Calculations on a Ga atom (bonded to 4 O; to 5 O without the defect; 3.41 Å from the defect) at interstitial H (charge +1; as a hydroxyl; nearest metals Ga at 2.4 Å, Ga at 2.6 Å, Ga at 2.9 Å, Ga at 2.9 Å and In at 3.1 Å) in amorphous indium-gallium oxide (1:5 In:Ga) with r2SCAN (remark: such values missed their lab check; a learned potential made the glass; includes a lasting rearrangement of the glass) yield a C_Q (e²qQ/h) of ⁷¹Ga of -19.7 MHz and an electric field gradient asymmetry parameter of 0.22.

Calculations on a Ga atom (bonded to 4 O; 3.30 Å from the defect) at an O vacancy holding one H (charge +1; as H on metal; the missing O was bonded to 2 Ga and 1 Zn; nearest metals Ga at 1.7 Å, Zn at 2.0 Å, Ga at 2.5 Å, Ga at 2.8 Å and Ga at 3.2 Å) in amorphous gallium-zinc oxide (5:1 Ga:Zn) with r2SCAN (remark: such values missed their lab check; a learned potential made the glass) yield a C_Q (e²qQ/h) of ⁷¹Ga of -7.0 MHz and an electric field gradient asymmetry parameter of 0.66.

With r2SCAN, we obtain for a Ga atom (bonded to 5 O; to 4 O without the defect; 2.55 Å from the defect) at interstitial H (charge -1; as a hydroxyl; nearest metals Zn at 2.4 Å, Zn at 2.5 Å, Ga at 2.6 Å, Ga at 2.8 Å and Zn at 3.0 Å) in amorphous gallium-zinc oxide (1:1 Ga:Zn) (remark: such values missed their lab check; a learned potential made the glass; metals trap two of the electrons; includes a lasting rearrangement of the glass) a C_Q (e²qQ/h) of ⁷¹Ga of 25.2 MHz and an electric field gradient asymmetry parameter of 0.36.

Calculations on a Ga atom (bonded to 4 O at 1.82 to 1.88 Å) (the highest in coupling of 4 such) in amorphous gallium-zinc oxide (2:1 Ga:Zn) (quenched structure 3, no defects) with HSE06 on r2SCAN geometries (remark: such values missed their lab check; a learned potential made the glass) yield a C_Q (e²qQ/h) of ⁷¹Ga of 19.6 MHz.

With r2SCAN, we obtain for a Ga atom (bonded to 4 O at 1.83 to 1.87 Å) in amorphous Ga2O3 (defect-free, quenched sample 5) (remark: such values missed their lab check; a learned potential made the glass) a C_Q (e²qQ/h) of ⁷¹Ga of -18.5 MHz and an electric field gradient asymmetry parameter of 0.52.

Calculations on a Ga atom (bonded to 4 O; to 5 O without the defect; 2.19 Å from the defect) at an O vacancy (charge +2; the missing O was bonded to 1 In and 2 Ga; nearest metals In at 2.1 Å, Ga at 2.2 Å, Ga at 2.4 Å, Ga at 3.0 Å and Ga at 3.7 Å) in amorphous In-Ga oxide (In:Ga = 1:2) with r2SCAN (remark: such values missed their lab check; a learned potential made the glass; includes a lasting rearrangement of the glass) yield a C_Q (e²qQ/h) of ⁷¹Ga of 25.8 MHz and an electric field gradient asymmetry parameter of 0.42.